First-principles data

| compound | space group | system | theory | remark | result |
|---|---|---|---|---|---|
| amorphous InGaZnO4 of low density (5.53 g/cm³) | - | Ga atom (bonded to 4 O; 4.00 Å from the defect) at an O vacancy holding two H (charge 0; as two H on metals; the missing O was bonded to 2 In and 1 Zn; nearest metals In at 2.0 Å, Zn at 2.1 Å, In at 2.1 Å, Zn at 3.6 Å and Zn at 3.6 Å) | HSE06 on r2SCAN geometries | such values missed their lab check; a learned potential made the glass | ⁷¹Ga quadrupolar coupling constant C_Q 11.7 MHz |
| a shorted capacitor of polar (Pca21) Hf0.5Zr0.5O2 (111) between Ru(0001) electrodes | - | 6 cation planes thick, ordered alloy, at +2% biaxial strain, hcp Ru strained to fit the film, abrupt single-domain model, polarization counted from cubic fluorite | PBEsol with a finer k-mesh on r2SCAN+rVV10 geometries | the same calculation in r2SCAN+rVV10 missed its lab check; includes any change in the interface's bonding | change in the interfacial barrier E_C − E_F on ferroelectric switching (P away from minus toward the electrode) -0.16 eV |
| clean Ru(0001) slab | - | etch step CH3Cl(g) → CH3 (on 3 Ru) + Cl (on 3 Ru) (CH3Cl breaking its C-Cl bond), 1.01 nm² supercell | RPBE//r2SCAN+rVV10 | not checked against measurements | energy barrier from the adsorbed state 0.96 eV; energy of the TS referenced to the separated reactants 1.00 eV; backward reaction barrier 2.44 eV; maximum energy climb along the reaction path, from any state to a later one 1.00 eV |
| reaction of SiH(NH₂)₂(NHSiH₃) with H₂O in water to give SiH₃(NH₂) and SiH(OH)(NH₂)₂ | - | non-ionized species at 1 mol·L⁻¹ in pure water, solvent not modeled explicitly | LC-ωPBE-D3(BJ)/SMD//B3LYP-D4 | checked against only a few measurements | Gibbs free energy of reaction at 25 °C -36.9 kJ/mol |
| amorphous In-Ga-Zn oxide (In:Ga:Zn = 4:2:3) | - | hydroxyl's H at interstitial H (charge -1; with two electrons trapped on metals) | LAK on r2SCAN geometries | such values missed their lab check, which had only other elements; a learned potential made the glass; most sites may ionize in a larger cell; some sites include a lasting rearrangement of the glass; most sites are probably less stable than at charge +1 | mean magnitude of the ²H quadrupolar coupling constant C_Q over 23 sites 0.227 MHz; minimum magnitude of the ²H quadrupolar coupling constant C_Q over 23 sites 0.111 MHz; max abs(C_Q) for ²H over 23 sites 0.291 MHz; SD (1σ) of abs(C_Q) for ²H over 23 sites 0.051 MHz; unsigned quadrupolar coupling C_Q of the ²H nucleus, average of the 3 sites where its oxygen atom has bonds to 1 Ga and 1 Zn 0.184 MHz; size of the quadrupole coupling C_Q of ²H (mean over the 4 sites where its O is bonded to 2 In) 0.227 MHz |
| gas-phase negative ion formation via e⁻ + CF₂BrI → CF₂Br + I⁻ | - | - | PBE0-D3(BJ)//ωB97X-D3(BJ) | not checked against measurements | thermochemical reaction threshold ΔE(0 K) -0.98 eV |
| a-GaZnO (Ga:Zn = 5:1) | - | O atom (bonded to 2 Ga and 1 Zn; 3.11 Å from the defect) at an O vacancy (charge +2; the missing O was bonded to 3 Ga and 1 Zn; nearest metals Ga at 2.1 Å, Ga at 2.3 Å, Ga at 2.8 Å, Zn at 2.9 Å and Ga at 3.1 Å) | LAK on r2SCAN geometries | such values missed their lab check; a learned potential made the glass; includes a lasting rearrangement of the glass; the sign means little, as η is near 1 | electric quadrupole coupling constant C_Q of the O-17 nucleus -5.88 MHz |
| tetragonal (P4mm) PbTiO₃(001) sandwiched between SrO-terminated SrMoO₃(001) electrodes under short-circuit conditions | - | monodomain ferroelectric of 17 cation planes with TiO₂ terminations, cubic-perovskite-type SrMoO₃ epitaxially strained to it, atomically sharp interfaces | LDA on r2SCAN+rVV10 geometries | the same calculation in HSE06 missed its lab check; sensitive to the k-mesh; carriers spilled into the film in r2SCAN+rVV10, so barriers and fields reflect a pinned band edge, not the interface | conduction-band offset from the electrode Fermi level (P away from the interface) 0.40 eV; Φ_n (P pointing toward the interface) -0.54 eV; Schottky barrier for holes Φ_Bp (P away from the contact) 1.15 eV; p-type SBH (polarization into the interface) 2.10 eV |
| non-polar orthorhombic (Pbcn) HfO2 with Zr on 25% of the cation sites, with the dopants filling adjacent cation planes in turn, normal to the polar phase's c axis | - | Hf₂₄Zr₈O₆₄ periodic cell, no epitaxial constraint, relaxed lattice | r2SCAN | - | pseudocubic lattice parameter, shortest axis 4.925 Å; pseudocubic lattice parameter b_pc, with a_pc ≤ b_pc ≤ c_pc 5.226 Å; length of the longest pseudocubic cell edge 5.737 Å |
| benzaldehyde adsorbed on bare θ-TaN(0001), ending in Ta | - | adsorbed without dissociation, 1.12/nm² | r2SCAN+rVV10 | the surface is metastable, as it has a lower form | d_min(C_ads-Ta_surf) 2.15 Å; d_min(H_ads-Ta_surf) 2.23 Å; d_min(O_ads-Ta_surf) 1.98 Å; largest Δd(C-O) on adsorption 0.184 Å; largest adsorption-induced change in C-C bond length 0.112 Å; largest Δd(C-H) on adsorption 0.038 Å |
| the aqueous cleavage of the Si-O bond of Si(OSiH3)2Cl-OSiH3 (a cluster model of SiO2) by water (helped by H3PO4) | - | 3 further explicit waters, etchant at 1 mol/L, an alternative to the lowest path found, associative path | ωB97M-V/SMD//B3LYP-D4 | this method missed its lab check; a structure keeps a stray imaginary mode | Gibbs free energy barrier at 25 °C (largest rise from the reactants or any preceding minimum) 84.4 kJ/mol |
| GaN (wurtzite), Zn content 4.17% and Sn content 4.17% of cation sites | - | zero external stress, random alloy modelled by one Ga₄₄Zn₂Sn₂N₄₈ SQS | LDA | the same calculation in HSE06 missed its lab check | calculated band gap (counting any defect levels) 1.69 eV |
| the aqueous cleavage of the Si-O bond of Si(OH)3-OTi(OH)3 (a cluster model of a silicate of Ti) by OH⁻ | - | 3 further explicit waters, etchant at 1 mol/L, associative path | ωB97M-V/SMD//B3LYP-D4 | this method missed its lab check; the metal has fewer neighbors than in many solids, so may react far more easily than its film; the metal may hold too few waters; forms with a further bridge, which can be much lower, were left out | gas-phase ΔE_el part of the activation Gibbs energy at 25 °C 100.5 kJ/mol; implicit solvation contribution to the free energy barrier at 25 °C -14.2 kJ/mol; ZPE contribution to ΔG‡ at 25 °C -8.0 kJ/mol; thermal enthalpy correction to ΔG‡ (excluding ZPE) at 25 °C -4.2 kJ/mol; contribution of the entropy of activation to ΔG‡ at 25 °C (−TΔS‡) 7.6 kJ/mol |
| clean (11-20)-oriented GaN surface | - | reaction N2H4(g) → N2H3* + H* (dissociative adsorption; N2H3 goes to the Ga atom and H to the N atom) at two bonded surface atoms (bare Ga and bare N), cell area 1.14 nm² | transition-state theory on r2SCAN+rVV10 | this method missed its lab check on barriers | log10 of the gas-surface reaction rate per available site (s⁻¹) at a reactant partial pressure of 1 Torr and 700 °C 4.4; log10 of the gas-surface reaction rate per available site (s⁻¹) at a reactant partial pressure of 1 Torr and 900 °C 4.1; log10 of the gas-surface reaction rate per available site (s⁻¹) at a reactant partial pressure of 1 Torr and 1100 °C 3.8; log_10 k(700 °C) for barrier crossing by the adsorbed reactant (k in s⁻¹) 6.0; log_10 k(900 °C) for barrier crossing by the adsorbed reactant (k in s⁻¹) 7.5; log_10 k(1100 °C) for barrier crossing by the adsorbed reactant (k in s⁻¹) 8.5 |
| amorphous InGaZnO_x (In/Ga/Zn molar ratio 2/2/1) | - | O atom (bonded to 3 Ga; 3.49 Å from the defect) at interstitial H (charge -1; as H on metal; nearest metals In at 1.8 Å, In at 2.0 Å, Ga at 2.8 Å, In at 3.1 Å and Zn at 3.2 Å) | LAK on r2SCAN geometries | such values missed their lab check; a learned potential made the glass; usually not the lowest form at this charge | electric quadrupole coupling constant C_Q of the O-17 nucleus 5.64 MHz |
| Si(100)-(2×1):Cl with one Cl per dimer Si atom | - | one impact of a neutral 25 eV Ar atom, incident along the normal, aimed at a point 0.1 Å from the highest Si atom, on a line that passes 0.75 Å from Cl 1.9 Å above the top and 0.10 Å from Si at the top, slab at 0 K | r2SCAN molecular dynamics | not checked against measurements; one trajectory, not a mean | exit energy of the reflected Ar 0.42 eV; ratio of outgoing to incoming kinetic energy for scattered argon 1.7 %; angle between the outgoing direction of the reflected Ar and the surface normal 7 deg; lab-frame scattering angle of reflected Ar w.r.t. its incident direction 173 deg |
| Mo | Im-3m, cubic | freestanding 1.1-nm-thick (100)-oriented thin film, 7 layers of atoms, upper face decorated with ordered hydrogen adatoms (10.1 nm⁻²), J ∥ [011], T = 300 K | PBEsol on rescaled r2SCAN geometries | not checked against measurements; for the clean film: functionals differ widely on its moments | ballistic conductance relative to the clean film along the same crystal direction 0.828 |
| an isolated pair of neutral Na and Ti atoms | - | lowest electronic state found, relative to the separate atoms | scalar-relativistic ωB97M-V | not checked against measurements | pair interaction energy at an interatomic distance of 1.5 Å 7.867 eV; pair interaction energy at an interatomic distance of 1.6 Å 5.420 eV; pair interaction energy at an interatomic distance of 1.8 Å 2.705 eV; pair interaction energy at an interatomic distance of 2 Å 1.343 eV; pair interaction energy at an interatomic distance of 2.2 Å 0.561 eV; pair interaction energy at an interatomic distance of 2.4 Å 0.097 eV |
| amorphous In-Ga-Zn oxide (In:Ga:Zn = 1:1:4) | - | O atom (bonded to 1 Ga and 3 Zn; 2.68 Å from the defect) at an O vacancy holding two H (charge 0; as two H on metals; the missing O was bonded to 2 Ga and 1 Zn; nearest metals Zn at 1.9 Å, Ga at 1.9 Å, Ga at 2.1 Å, Ga at 3.0 Å and Ga at 3.1 Å) | LAK on r2SCAN geometries | such values missed their lab check; a learned potential made the glass; includes a lasting rearrangement of the glass | electric quadrupole coupling constant C_Q of the O-17 nucleus 1.83 MHz |
| gas-phase reaction SiMe2Cl2 + NH3 → SiMe2Cl(NH2) + HCl | - | - | r2SCAN-D4//PBE0-D3(BJ) | - | 298 K reaction enthalpy 38.6 kJ/mol |
| HfZrO₄ | P-1, triclinic | Er atom occupying a Zr lattice site, ordered structure, atoms exchanged with the bulk elements | HSE06 | a hybrid suits this metal reservoir poorly; the guest's 4f shell is frozen; not checked against measurements | defect formation energy at mid-gap 1.00 eV; most stable charge state with the Fermi level at midgap -1 e; formation energy in the +1 charge state with the Fermi level at the valence band maximum 1.99 eV; formation energy in the -1 charge state with the Fermi level at the valence band maximum 3.73 eV |
| geminal-silanol-terminated α-quartz SiO₂(0001) (9.7 OH nm⁻²) | - | etch step (*O)2SiF2 + CH3F(g) → (*O)SiF3 + *OCH3 (CH3F breaking the Si-O back bond), cell area 1.44 nm² | transition-state theory on HSE06-D3(BJ)//r2SCAN+rVV10 with a ωB97M-V cluster correction | r2SCAN+rVV10 missed its lab check on barriers | log10 of the forward rate per vacant site (s⁻¹) from the gas at a reactant partial pressure of 1 Torr and 25 °C -49.5; log10 of the forward rate per vacant site (s⁻¹) from the gas at a reactant partial pressure of 1 Torr and 250 °C -27.7; log10 of the forward rate per vacant site (s⁻¹) from the gas at a reactant partial pressure of 1 Torr and 600 °C -15.9; log10 of the forward rate constant (s⁻¹) at 25 °C, starting from the adsorbed reactant -46.0; log10 of the forward rate constant (s⁻¹) at 250 °C, starting from the adsorbed reactant -21.8; log10 of the forward rate constant (s⁻¹) at 600 °C, starting from the adsorbed reactant -8.8 |
| (-111) crystal plane of beta-phase ZrF₄, as a surface | - | reaction Zr* + 4 F* + HI(g) → Zr vacancy + ZrF3I(g) + HF(g) at a top Zr atom (originally bonded to 6 F), 1.80 nm² supercell | r2SCAN+rVV10 | this method missed its lab check on which materials etch | total reaction energy per atom removed 3.05 eV |
| LiNbO3-type LiTaO₃ | - | In atom occupying a Ta lattice site, each chemical potential set to the energy per atom of the pure element | HSE06 | a hybrid suits this metal reservoir poorly; not checked against measurements | defect formation energy at mid-gap 6.65 eV; most stable charge state with the Fermi level at midgap -2 e; formation energy in the +4 charge state with the Fermi level at the valence band maximum 5.34 eV; formation energy in the +3 charge state with the Fermi level at the valence band maximum 5.95 eV; formation energy in the +2 charge state with the Fermi level at the valence band maximum 7.04 eV; formation energy in the -2 charge state with the Fermi level at the valence band maximum 12.14 eV |